Computed values

formula & case & functional & remark & binding energy E$_b$ of the hafnium 4f7/2 level with respect to the vacuum level of the surface without adsorbates (calibrated to one measured line) [eV] \\
\hline
hydroxylated m-HfO$_2$(-111) with terminal and bridging OH coverages of 2.3 and 2.3 nm⁻² & surface Hf atom (bonded to 7 O; 1.8 Å below the adsorbate-free surface's top heavy atom) beside reacted HBr (split into Br (on Hf) and H (on O)), coverage 0.76 × 10¹⁴ cm⁻² & HSE06 ΔSCF on r2SCAN+rVV10 geometries & its lab check passed, but had no case like this; its calibration, in a metal, may not carry over; other products may be lower; less sure for a transition metal in a compound & 21.48 \\